At the SG4 level, Zn3InSnSe2 (No. 166) (constrained to the Ni3InSnSe2 lattice) shows a near-Fermi-level density of states (DOS, window half-width ≈ 0.2 eV) of 0.180 states/eV per atom. According to OFR2, V2Cu (No. 11) has a near-Fermi-level density of states (DOS, window half-width ≈ 0.2 eV) of 1.053 states/eV per atom. At the r2SCAN+rVV10 level, ScHf2B6 (No. 191) shows a near-Fermi-level density of states (DOS, window half-width ≈ 0.2 eV) of 0.144 states/eV per atom. According to PBEsol+SOC, Y2Zn2Al4SiGe (No. 38) has a near-Fermi-level density of states (DOS, window half-width ≈ 0.2 eV) of 0.478 states/eV per atom.